AgBiW2O8 in C2/m by r2SCAN with independent particles and HSE06's gap → Abbe no. 23.4, difference in optical absorption threshold between polarizations 0.16 eV, independent-particle electronic dielectric constant 4.91, theoretical maximum solar cell efficiency for a film 500 nm thick 0.0 %, α(589 nm) 0.00 per μm
β-Ga2O3 in C2/m by r2SCAN with independent particles and HSE06's gap → Abbe no. 42.4, difference in optical absorption threshold between polarizations 0.67 eV, independent-particle electronic dielectric constant 3.46, theoretical maximum solar cell efficiency for a film 500 nm thick 0.0 %, α(589 nm) 0.00 per μm; vs measured: electronic permittivity 3.72 (square of refractive index)
rutile SnO2 by r2SCAN with independent particles and HSE06's gap → Abbe no. 30.7, difference in optical absorption threshold between polarizations 0.67 eV, independent-particle electronic dielectric constant 3.74, theoretical maximum solar cell efficiency for a film 500 nm thick 0.7 %, α(589 nm) 0.00 per μm; vs measured: electronic permittivity 4.1 (approximate value)
ScP3O9 in Cc by r2SCAN with independent particles and HSE06's gap → Abbe no. 70.0, difference in optical absorption threshold between polarizations 0.04 eV, independent-particle electronic dielectric constant 2.52, theoretical maximum solar cell efficiency for a film 500 nm thick 0.0 %, α(589 nm) 0.00 per μm
orthorhombic Y2W3O12 by r2SCAN with independent particles and HSE06's gap → Abbe no. 36.8, difference in optical absorption threshold between polarizations 0.04 eV, independent-particle electronic dielectric constant 2.87, theoretical maximum solar cell efficiency for a film 500 nm thick 0.0 %, α(589 nm) 0.00 per μm
o-P2O5 by r2SCAN with independent particles and HSE06's gap → Abbe no. 83.9, difference in optical absorption threshold between polarizations 0.36 eV, independent-particle electronic dielectric constant 2.47, theoretical maximum solar cell efficiency for a film 500 nm thick 0.0 %, α(589 nm) 0.00 per μm
CsTaSBr4 in C2 by r2SCAN with independent particles and HSE06's gap → Abbe no. 14.0, difference in optical absorption threshold between polarizations 0.78 eV, independent-particle electronic dielectric constant 3.94, theoretical maximum solar cell efficiency for a film 500 nm thick 1.4 %, α(589 nm) 0.00 per μm
Ba2MgH6 in P-3m1 by r2SCAN with independent particles and HSE06's gap → Abbe no. 17.5, difference in optical absorption threshold between polarizations 0.35 eV, independent-particle electronic dielectric constant 4.21, theoretical maximum solar cell efficiency for a film 500 nm thick 0.0 %, α(589 nm) 0.00 per μm
Sr2ZnGe2O7 in P-42_1m by r2SCAN with independent particles and HSE06's gap → Abbe no. 47.5, difference in optical absorption threshold between polarizations 0.12 eV, independent-particle electronic dielectric constant 2.93, theoretical maximum solar cell efficiency for a film 500 nm thick 0.0 %, α(589 nm) 0.00 per μm
HfSiO4 in I41/amd by r2SCAN with independent particles and HSE06's gap → Abbe no. 62.4, difference in optical absorption threshold between polarizations 0.00 eV, independent-particle electronic dielectric constant 3.46, theoretical maximum solar cell efficiency for a film 500 nm thick 0.0 %, α(589 nm) 0.00 per μm; vs measured: HfSiO4 (phase not stated): electronic permittivity 3.8
B4 MgS by an independent-particle absorption spectrum (r2SCAN+rVV10, shifted to G0W0's gap) → Abbe no. 33.9, photon energy at which the absorption coefficient reaches 1 μm⁻¹ 5.66 eV, long-wavelength birefringence in the independent-particle approximation 0.013, difference in optical absorption threshold between polarizations 0.12 eV, long-wavelength refractive index (IPA) 1.89, independent-particle electronic dielectric constant 3.56; vs measured: MgS (B1, Fm-3m): refractive index 2.271 (at 589 nm); MgS (rock-salt, Fm-3m): electronic permittivity 5.11
ilmenite-type CaSnO3 by r2SCAN with independent particles and HSE06's gap → Abbe no. 42.4, difference in optical absorption threshold between polarizations 0.05 eV, independent-particle electronic dielectric constant 3.40, theoretical maximum solar cell efficiency for a film 500 nm thick 0.0 %, α(589 nm) 0.00 per μm